Simulation summary

formula; system; theory; remark; log10 of the net rate per site in s⁻¹ at 150 °C, ignoring competing reactions; log10 of the net rate per site in s⁻¹ at 250 °C, ignoring competing reactions; log10 of the net rate per site in s⁻¹ at 350 °C, ignoring competing reactions; log10 of the net rate per site in s⁻¹ at 450 °C, ignoring competing reactions
a-HfO2 with a surface OH coverage of 6.7 per nm²; reaction O-H* + CoCp2 → O-Co(C5H5)* + CpH (CoCp2 = bis(cyclopentadienyl)cobalt), in-plane cell area 1.19 nm², pressure of the gas 10 Pa; transition-state theory on rev-vdW-DF2//r2SCAN+rVV10; "this method missed its lab check on sticking probabilities; a spin crossing wasn't calculated; its electronic state is in doubt; one patch of a glass that a learned potential made"; -8.3; -6.9; -5.9; -5.1